First-principles data

Fe4Pt4Ni (I4/mmm), (100) surface, 16.1 Å film by BEEF-vdW (remark: doubtful: it includes the strain energy of another functional's geometry) → surface energy 2.00 J/m²
CdF<sub>2</sub> (P4<sub>2</sub>/mnm), (110) slab, thickness t = 7.2 Å by WC (remark: doubtful: it includes the strain energy of another functional's geometry) → surface energy 0.38 J/m²
Ti3Al (Pmmn), (001) surface, 10.1 Å film by PET-OMat-S (machine-learned potential) → surface energy 1.83 J/m²
CsLaTe<sub>2</sub> (R-3m), (11-20) slab, thickness t = 11.7 Å by SevenNet-0 (machine-learned potential) → surface energy 0.39 J/m²